DFT results

| Crystal | Case | Method | Remark | E<sub>bind</sub> (defect–wall, positive when attractive) [eV] | abs(E<sub>domain</sub> 1 − E<sub>domain</sub> 2) of the defect [eV] |
|---|---|---|---|---|---|
| Mg in place of Al paired with a vacancy of N at the 180° domain wall on (11-20) in wurtzite AlN | the armchair inversion boundary, charge +2, defect at (0.333, 0.667, 0) and (-0.333, 0.333, 0) of the non-polar parent's cell, one defect per 107 Å² of wall | r²SCAN on r²SCAN+rVV10 geometries | not checked against measurements; uncorrected for its images' field, which can attract the wall | 0.296 | 0.000 |
| Lu in place of Hf at the 180° domain wall on (010) in polar orthorhombic (Pca21) Hf0.5Zr0.5O2 | with the tetragonal pattern reversed and the polar layers in register, which is locally Pbca, cations ordered in planes that alternate along c, charge -1, defect at (0, 0, 0) of the non-polar parent's cell, one defect per 53 Å² of wall | r²SCAN on r²SCAN+rVV10 geometries | not checked against measurements; uncorrected for its images' field, which can attract the wall | 0.038 | 0.000 |
| Y-on-Ti substitution at the (101) wall between head-to-tail 90° domains in tetragonal PbTiO<sub>3</sub> | charge: -1, defect position (nonpolar parent cell): (0.5, 0.5, 0.5), domain-wall area per defect: 89 Å² | LDA on r²SCAN+rVV10 geometries | not checked against measurements; the periodic cell distorts the wall's potential step; uncorrected for its images' field, which can attract the wall | 0.156 | 0.004 |